DFT results

We ran LAK ΔSCF on r2SCAN geometries on an added Y atom (bonded to 6 O at 2.16 to 2.33 Å and 1 Mo at 3.56 Å; 3.0 Å into the monoclinic HfO2(010) from the electrode's outer plane) at Y on Hf's site (3.0 Å into the monoclinic HfO2(010) from the electrode's outer plane) in a stack of monoclinic HfO2(010) between Mo(110) electrodes with 5.6 more O per nm² (remark: atoms' shifts narrowly missed their lab check; one small model of the interface; atoms move off their sites; the oxide's binding energies are probably too high) and found that its difference of the Y 3d binding energy from that of gaseous YF3 (the solid's counted from the Fermi level, and the gas's from the vacuum level) is -8.71 eV.